Computed values

Crystal, Space group, System, Theory, Result, expt.
Bi₃NiHo₄, Pmm2, no spin, r2SCAN, density 9.69 g/cm³; states at Fermi level 0.414 per eV per atom, -
Ni₂DyB₂(111̄), C2/c, -, RPBE, adsorption energy of N by RPBE -1.24 eV, -
dichromium nitride, P3̄1m, -, r2SCAN, formation energy -0.39 eV per atom, "formation enthalpy -126 kJ/mol, or -0.435 eV/atom (298 K)"
Sn₄Ir₆GeB₂, Amm2, H interstitial defect, r2SCAN, binding energy of one added H atom -0.53 eV; volume that one added H atom takes up 8.1 Å³; change of the cell's net moment with one H atom added 0.00 μB, -